First-principles data

| crystal | space group | system | method | remark | surface energy per unit area [J m⁻²] |
|---|---|---|---|---|---|
| La3ZnIn2 | P-3m1 | (11-20) surface, 8.1 Å film | N12 | doubtful: it includes the strain energy of another functional's geometry | 0.86 |
| (10-10)-oriented ZrNi2Sn surface | P63/mmc | d_slab = 11.0 Å | HSE06 hybrid DFT | doubtful: it includes the strain energy of another functional's geometry | 2.19 |
| MoCo8 | I4/mmm | (001) surface, 5.2 Å film | EAM (force field) | - | 2.04 |
| (010)-oriented Sc2SbBi surface | Pbcm | d_slab = 7.2 Å | r2SCAN meta-GGA | - | 0.86 |
| (110)-oriented Ni2AgAl3 surface | P4/mmm | d_slab = 10.2 Å | r2SCAN meta-GGA | - | 1.48 |
| (100)-oriented MgHg2Se3 surface | Imm2 | d_slab = 8.6 Å | DFT-LDA | doubtful: it includes the strain energy of another functional's geometry | 0.36 |
| (100)-oriented BaCaCdAs2 surface | Cmc21 | d_slab = 4.4 Å | HSE06 hybrid DFT | - | 0.71 |
| (001)-oriented YP5 surface | P21/m | d_slab = 15.5 Å | PET-OMat-S+D3(BJ) (machine-learned potential) | - | 1.61 |
| (11-20)-oriented GaAlAsSb surface | R3m | d_slab = 6.3 Å | PET-MAD-S 1.6 (machine-learned potential) | - | 0.66 |
| (110)-oriented CoPtNi3 surface | I4mm | d_slab = 7.3 Å | GGA-PBEsol | - | 2.44 |
| (100)-oriented SrCoRuGe2 surface | I-4m2 | d_slab = 6.2 Å | GGA-PBEsol | - | 1.63 |
| Nb2Rh2InSb | I-42d | (110) surface, 8.7 Å film | PET-OMAD-S (machine-learned potential) | - | 1.85 |
| (11-20)-oriented Zr3N2 surface | R3m | d_slab = 8.0 Å | r2SCAN meta-GGA | - | 2.21 |
| Mo8Ru | I4/mmm | (110) surface, 19.8 Å film | r²SCAN+SOC | doubtful: it includes the strain energy of another functional's geometry | 3.07 |
| Rh5CoAl4 | P4/mmm | (110) surface, 6.3 Å film | vdW-DF | doubtful: it includes the strain energy of another functional's geometry | 1.78 |
| (100)-oriented HfZrBi surface | I4mm | d_slab = 11.2 Å | HSEsol+SOC | doubtful: it includes the strain energy of another functional's geometry | 1.75 |